Computed values

Ag1 Ca1 O4 V1 (space group P2_1/m) by r2SCAN -> effective mass of holes in the b direction 3.0 m_0, c-axis hole mass mh,c 4.7 m_0, mh* normal to the bc plane 34 m_0
C8H20I4N2O2Pb (space group C2/c) by r2SCAN+rVV10 -> effective mass of holes in the b direction 0.26 m_0, hole effective mass along the a axis 0.27 m_0
Ir1 O6 Sb1 Sr1 (space group P-31c) by r2SCAN -> hole effective mass in the ab plane 1.3 m_0
As1 Ca1 Cl1 Sr1 (space group R3m) by r2SCAN+rVV10 -> hole effective mass in the ab plane 1.7 m_0, c-axis hole mass mh,c 3.5 m_0
Cs3 Te18 Tm11 (space group C2/m) by r2SCAN+rVV10 -> effective mass of holes in the b direction 0.43 m_0, mh* at 11° from [10−1] 0.58 m_0, mh* at 5° from [101] 2.4 m_0
Ca2 Ir1 Mg1 O6 (space group C2/m) by r2SCAN -> mh* at 21° from [101] 1.6 m_0, effective mass of holes in the b direction 2.7 m_0, mh* at 14° from [10−1] 3.7 m_0
LaCm(PO4)2 (space group I-4m2) by r2SCAN -> hole effective mass in the ab plane 24 m_0, c-axis hole mass mh,c 5.5 m_0
K3 O4 Tc1 (space group Pmn2_1) by r2SCAN -> hole effective mass along the a axis 4.8 m_0, c-axis hole mass mh,c 4.9 m_0, effective mass of holes in the b direction 9.5 m_0
Ruddlesden-Popper BaLa2Fe2O7 by r2SCAN+U -> hole effective mass in the ab plane 0.73 m_0
Ag1 Cs1 N2 O6 (space group C2/m) by r2SCAN -> c-axis hole mass mh,c 2.6 m_0, effective mass of holes in the b direction 22 m_0
Na4 Sc3 Te8 U1 (space group R-3m) by r2SCAN+rVV10 -> hole effective mass in the ab plane 12 m_0
C12H7CuF5N (space group P-1) by r2SCAN+rVV10 -> effective mass of holes in the b direction 0.86 m_0